| formula | symmetry | system | experiment | method | result |
|---|---|---|---|---|---|
| intermetallic CrMo4 | R-3m | - | - | LDA | mean atomic volume 14.4 A^3/atom |
| intermetallic Sc2RuNi | P4/mmm | - | - | PBEsol | DOS within ~0.2 eV of EF 0.386 states/eV per atom; mean magnitude of the group velocity on the Fermi surface 4.468 10⁵ m/s; isotropic shear modulus μ (Hill approximation) 65.03 GPa; isotropic Young's modulus in the Voigt–Reuss–Hill (VRH) scheme 168.6 GPa; second-order elastic constant C11 252.9 GPa; second-order elastic constant C12 81.32 GPa |
| Sc3In3Ga2N8 (scandium indium gallium nitride) | P2/m | +2.4% biaxial strain in the (010) plane, other dimensions held | - | r2SCAN | direction-averaged in-plane stress σip (positive for tension) 10.28 GPa |
| Al2B2InN5 | Imm2 | -1.5% uniaxial strain along [001] | - | HSE06 | lowest zone-centre optic mode frequency (negative when imaginary) 142.0 cm-1 |
| intermetallic PdAl2 | Fm-3m | +6.75% shear strain between [110] and [001] | - | rSCAN | DOS within ~0.2 eV of EF 0.367 states/eV per atom; mean magnitude of the group velocity on the Fermi surface 10.80 10⁵ m/s; strain energy Es 9.546 meV per atom; τ_shear 2.782 GPa |
| C3GeHf3Sn | Amm2 | - | - | vdW-DF-cx | DOS within ~0.2 eV of EF 0.351 states/eV per atom |
| C4SiTiW2 | P3m1 | +2% biaxial strain in the (0001) plane | - | r2SCAN | DOS within ~0.2 eV of EF 0.478 states/eV per atom; strain energy Es 9.660 meV per atom; direction-averaged in-plane stress σip (positive for tension) 6.157 GPa |
| intermetallic TaNi3 | Pm-3m | - | - | PBEsol | lowest zone-centre optic mode frequency (negative when imaginary) 144.5 cm-1 |
| MgS3TeZn3 | P3m1 | - | - | HSE06 | E_f -0.98 eV atom⁻¹ |
| intermetallic AuSn2 | R-3m | +0.75% shear strain between [11-20] and [0001] | - | r2SCAN | average nearest-neighbor distance ⟨dNN⟩ 2.893 Å; min. Sn–1NN distance 2.893 Å; longest Sn bond length in the first coordination shell 3.450 Å |
| CSSc2 | R3m | +2% biaxial strain in the (0001) plane | - | r2SCANh | calculated minimum vertical band gap 1.542 eV |
| Rb2NbSeCl5 | I4mm | - | - | PBEsol | second-order elastic constant C13 9.54 GPa; second-order elastic constant C33 17.76 GPa; second-order elastic constant C44 7.59 GPa; Poisson's ratio (Voigt–Reuss–Hill average) 0.283; longitudinal wave velocity of the polycrystalline aggregate 2.542 km/s; speed of sound (shear waves, polycrystal) 1.397 km/s |
| HfZr2S3Se3 | P3m1 | - | - | r2SCAN+rVV10 | lowest zone-centre optic mode frequency (negative when imaginary) 20.18 cm-1 |
| Al3GaO4 (aluminum gallium oxide) | P1 | +2.4% uniaxial strain along [001] | - | r2SCAN | calculated minimum vertical band gap 3.065 eV |
| LaPtGe2Al | I4mm | - | - | r2SCAN | lowest zone-centre optic mode frequency (negative when imaginary) 77.28 cm-1 |
| GaAl2P2Sb | I-4m2 | -3.6% uniaxial strain along [001] | - | r2SCAN | unit cell dimension a 4.075 Å; lattice constant c 16.52 Å; ρ 3.721 g/cc; average nearest-neighbor distance ⟨dNN⟩ 2.428 Å; min. Sb–1NN distance 2.592 Å; longest Sb bond length in the first coordination shell 2.592 Å |
| orthorhombic tridymite (O2Si) | C2221 | -3% uniaxial strain along [001], other dimensions held | unstrained O2Si (phase not stated): band gap 9.0 eV (indirect) | PBEsol0 | calculated bandgap 8.22 eV |
| intermetallic Pd3MgCu2 | P-3m1 | - | - | PBEsol | ρ(300 K) 3.3 μΩ-cm |
| Ca2V2O7 (calcium vanadium oxide) | C2/m | - | - | PBEsol | isotropic shear modulus μ (Hill approximation) 30.39 GPa; isotropic Young's modulus in the Voigt–Reuss–Hill (VRH) scheme 80.60 GPa; Poisson's ratio (Voigt–Reuss–Hill average) 0.326; longitudinal wave velocity of the polycrystalline aggregate 6.214 km/s; speed of sound (shear waves, polycrystal) 3.156 km/s |
| ZrNbSe4 (zirconium niobium selenide) | P2/m | - | - | MS0 | DOS within ~0.2 eV of EF 0.415 states/eV per atom |
| SrGaN | P4/nmm | -1% uniaxial strain along [100] | - | rev-vdW-DF2 | mean atomic volume 18.6 A^3/atom |
| MoSi2-type PdTi2 | I4/mmm | - | - | r2SCAN | DOS within ~0.2 eV of EF 0.590 states/eV per atom; mean magnitude of the group velocity on the Fermi surface 4.500 10⁵ m/s; isotropic shear modulus μ (Hill approximation) 65.46 GPa; isotropic Young's modulus in the Voigt–Reuss–Hill (VRH) scheme 171.8 GPa; second-order elastic constant C11 239.3 GPa; second-order elastic constant C12 102.8 GPa |
| RbIrS2 | R-3m | - | - | LDA | direction-averaged hole mass mh (harmonic mean) 0.759 mₑ |
| NbS3SeSn | P3m1 | - | - | r2SCAN+rVV10 | DOS within ~0.2 eV of EF 0.401 states/eV per atom |